Calculated properties

## orthorhombic calcium aluminum phosphide (Ca$_{5}$Al$_{2}$P$_{6}$) (space group Pbam)
r²SCAN results
mean net atomic charge of Ca from Bader analysis: 1.43 e
mean net atomic charge of Al from Bader analysis: 2.06 e
mean net atomic charge of P from Bader analysis: -1.88 e

## orthorhombic lanthanum platinum oxide (La$_{2}$PtO$_{4}$) (space group Cmce)
r²SCAN results
mean net atomic charge of La from Bader analysis: 2.11 e
mean net atomic charge of Pt from Bader analysis: 0.73 e
mean net atomic charge of O from Bader analysis: -1.24 e

## tetragonal Ta-V-Pd compound Ta$_{6}$VPd (space group I4/mmm)
r²SCAN results
mean net atomic charge of Ta from Bader analysis: 0.18 e
mean net atomic charge of V from Bader analysis: 0.32 e
mean net atomic charge of Pd from Bader analysis: -1.41 e

## Mg3Au2 (space group I4/mmm)
r²SCAN results
mean net atomic charge of Mg from Bader analysis: 1.54 e
mean net atomic charge of Au from Bader analysis: -2.30 e

## triclinic C$_{14}$H$_{15}$O$_{22}$S$_{4}$Sc$_{3}$ (space group P$\bar{1}$)
r2SCAN+rVV10 results
mean net atomic charge of Sc from Bader analysis: 2.21 e
mean net atomic charge of H from Bader analysis: 0.44 e
mean net atomic charge of C from Bader analysis: 0.20 e
mean net atomic charge of O from Bader analysis: -1.35 e
mean net atomic charge of S from Bader analysis: 3.42 e

## SrB2S4 (space group I4/m)
r²SCAN results
mean net atomic charge of Sr from Bader analysis: 1.63 e
mean net atomic charge of B from Bader analysis: 1.64 e
mean net atomic charge of S from Bader analysis: -1.23 e

## orthorhombic Sc-Cu-Zn compound ScCuZn (space group Amm2)
r²SCAN results
mean net atomic charge of Sc from Bader analysis: 1.48 e
mean net atomic charge of Cu from Bader analysis: -0.86 e
mean net atomic charge of Zn from Bader analysis: -0.62 e

## triclinic C$_{4}$H$_{10}$I$_{3}$NZr (space group P$\bar{1}$)
r2SCAN+rVV10 results
mean net atomic charge of N from Bader analysis: -1.24 e
mean net atomic charge of H from Bader analysis: 0.02 e
mean net atomic charge of Zr from Bader analysis: 2.11 e
mean net atomic charge of C from Bader analysis: 0.16 e
mean net atomic charge of I from Bader analysis: -0.57 e

## Ca3Mg2In3 (space group Immm)
r²SCAN results
mean net atomic charge of Ca from Bader analysis: 1.25 e
mean net atomic charge of Mg from Bader analysis: 1.13 e
mean net atomic charge of In from Bader analysis: -2.00 e

## Sc5Cu3 (space group P4/mmm)
r²SCAN results
mean net atomic charge of Sc from Bader analysis: 1.13 e
mean net atomic charge of Cu from Bader analysis: -1.85 e

## monoclinic magnesium plutonium oxide (MgPuO$_{4}$) (space group P2$_{1}$/c)
r2SCAN+U results
mean net atomic charge of Mg from Bader analysis: 1.78 e
mean net atomic charge of Pu from Bader analysis: 2.73 e
mean net atomic charge of O from Bader analysis: -1.13 e

## trigonal AgKTeCl$_{6}$ (space group P312)
r2SCAN+rVV10 results
mean net atomic charge of K from Bader analysis: 0.87 e
mean net atomic charge of Ag from Bader analysis: 0.64 e
mean net atomic charge of Te from Bader analysis: 1.85 e
mean net atomic charge of Cl from Bader analysis: -0.56 e

## orthorhombic Cu-Au-In compound Cu$_{2}$Au$_{3}$In (space group Cmmm)
r²SCAN results
mean net atomic charge of Cu from Bader analysis: 0.35 e
mean net atomic charge of Au from Bader analysis: -0.50 e
mean net atomic charge of In from Bader analysis: 0.80 e

## orthorhombic Fe-Rh-Ir compound FeRh$_{4}$Ir (space group Pmmm)
r²SCAN results
mean net atomic charge of Fe from Bader analysis: 0.66 e
mean net atomic charge of Rh from Bader analysis: -0.13 e
mean net atomic charge of Ir from Bader analysis: -0.14 e

## AgTi3S6 (space group P-31c)
r²SCAN results
mean net atomic charge of Ag from Bader analysis: 0.58 e
mean net atomic charge of Ti from Bader analysis: 1.81 e
mean net atomic charge of S from Bader analysis: -1.00 e

## monoclinic cesium actinium bismuth telluride (Cs$_{3}$AcBi$_{2}$Te$_{6}$) (space group C2/m)
r2SCAN+rVV10 results
mean net atomic charge of Cs from Bader analysis: 0.75 e
mean net atomic charge of Bi from Bader analysis: 0.90 e
mean net atomic charge of Ac from Bader analysis: 1.91 e
mean net atomic charge of Te from Bader analysis: -1.00 e